First-principles data

When the vacancy-aluminum pair (V_O–Al_La) in A-type La2O3 (charge +2, on the O site with 6 La at 2.73 Å and the O site with 4 La at 2.37 to 2.45 Å) is calculated with r2SCAN (remark: such values missed their lab check, which had only other elements), the initial-state La 3d binding-energy shift from the perfect crystal (one atom 2.0 Å from the defect's centre) is 0.19 eV, the initial-state La 3d binding-energy shift from the perfect crystal (one atom 2.3 Å from the defect's centre) is 0.21 eV, the initial-state La 3d binding-energy shift from the perfect crystal (one atom 2.9 Å from the defect's centre) is 0.09 eV, the initial-state La 3d binding-energy shift from the perfect crystal (one atom 3.5 Å from the defect's centre) is 0.25 eV, the initial-state La 3d binding-energy shift from the perfect crystal (one atom 3.6 Å from the defect's centre) is 0.44 eV and the initial-state La 3d binding-energy shift from the perfect crystal (one atom 3.9 Å from the defect's centre) is 0.43 eV.